Simulation summary

## MoGe in P2_13, #198, (001) facet, 7.4 Å film
GGA-PBE results
density of states within about 0.2 eV of the Fermi level: 0.678 states/eV per atom